ferroelectric orthorhombic hafnium oxide, Ti atom occupying a Hf lattice site paired with a H interstitial (Ti_Hf–H_i), charge -2, spin 1/2, about C1 symmetry, nucleus: O with 2 Hf at 2.02 to 2.12 Å and 1 Ti at 2.12 Å, 2.12 Å from the atom with the most spin; HSE06 (remark: the electron may be partly the host's own); isotropic ¹⁷O hyperfine coupling a: 2.31 MHz; axial ¹⁷O hyperfine coupling b (A∥ = a + 2b): -2.03 MHz; quadrupole coupling eQVzz/h of ¹⁷O: 1.79 MHz; field-gradient asymmetry η: 0.61; net spin on the atom (in its Voronoi cell): 0.014 electrons; net p spin on the atom (in its PAW sphere): 0.002 electrons
alpha-Al2O3 (R-3c), Ge on Al's site next to La on Al's site, charge 0, spin 1/2, about C1 symmetry, nucleus: O with 2 Al at 1.81 to 1.94 Å, 1 Ge at 1.98 Å and 1 La at 2.15 Å, 1.98 Å from the atom with the most spin; r²SCAN on HSE06 geometries (remark: this charge is never the stable one; in a test radical the isotropic part was over 25% off the all-electron value); isotropic ¹⁷O hyperfine coupling a: -39.9 MHz; axial ¹⁷O hyperfine coupling b (A∥ = a + 2b): -10.4 MHz